Calculated properties

crystal	system	method	remark	lower limit of log10(uptake rate on NiSi(010) / uptake rate on SiOCH) at 150 °C	upper limit of log10 of the uptake rate on NiSi(010) over that on SiOCH at 150 °C
bare NiSi(010), in the setting Pnma, whose b is the shortest axis versus methylated amorphous SiO2 (a model of SiOCH), with 2.8 Si-CH3 and 1.4 OH per nm²	initial uptake of bis(ethylcyclopentadienyl)ruthenium with no inhibitor, precursor at 10 Pa	transition-state theory on r²SCAN+rVV10 (no better than guessing on published processes)	this method missed its lab check on sticking probabilities; first steps on ideal surfaces, not a film's selectivity; one patch of a glass that a learned potential made; the limits are for a further step that takes 1 s or no time; the slab has a lower form; the slab may have a lower form; this approach missed its lab check on selectivity; uptake on NiSi(010) may be too high; uptake on SiOCH may be too high	18.8	22.8